Formula  Space group  Method  Shortest distance between two atoms [Å]
La6NO5  C2/m  DFT-r2SCAN  2.562